{"compound": "GaAl4Sb5", "space_group": "Imm2, #44", "method": "r2SCAN+rVV10", "shear modulus G [GPa]": 33, "modulus of elasticity in tension [GPa]": 82}
{"compound": "La2InTe", "space_group": "R-3m, #166", "method": "r2SCAN+rVV10", "shear modulus G [GPa]": 22, "modulus of elasticity in tension [GPa]": 59}